Simulation summary

| compound | symmetry | system | functional | remark | result |
|---|---|---|---|---|---|
| Ni2Al3 | P-3m1, No. 164 | Ni_Al-V_Al pair | r2SCAN meta-GGA | this method missed its lab check on diffusion in compounds; its lowest form is Ni vacancy plus 2 × Ni on Al's site; a lower path may exist | migration barrier (in the basal plane) 1.31 eV; activation energy of diffusion, formation plus migration (in the basal plane, stoichiometric crystal at 300 °C) 6.70 eV; migration barrier counted from the lowest metastable state on its path (in the basal plane) 1.03 eV; saddle-point energy relative to the unreconstructed defect (in the basal plane) 1.11 eV; migration barrier (along c) 1.41 eV; activation energy of diffusion, formation plus migration (along c, stoichiometric crystal at 300 °C) 6.80 eV |
| MoSi2 | I4/mmm | Pt migration by the vacancy mechanism, on Mo's site, paired with a vacancy of Mo | optB86b-vdW on r2SCAN geometries | not checked against measurements; an upper bound; activation energies built on it missed their lab check | migration barrier (within the (001) plane) 5.83 eV; upper bound on the migration barrier (in all three dimensions) 6.67 eV; top of the highest hop in which the guest moves (above the lowest guest-vacancy pair) 4.47 eV |
| diffusion of the Si vacancy along the coincidence interface of Pnma NiSi(010) with Ta-terminated WC-type TaN(0001) | - | 5:19 lattice match, 7.4° rotation, strains of 3.5% and -3% in TaN | DFT (PBEsol) | the same calculation in r2SCAN missed its lab check; an idealized interface | migration barrier (along [100]) 1.33 eV; migration barrier (along [00-1]) 1.33 eV; migration barrier in the easiest direction minus the bulk's 0.38 eV; migration barrier in the easiest direction minus the bulk's, plus the segregation energy -0.59 eV |
| diffusion of the Al vacancy in bulk θ-CuAl2 | - | - | r2SCAN+rVV10 | the same calculation in r2SCAN missed its lab check | migration barrier 0.56 eV |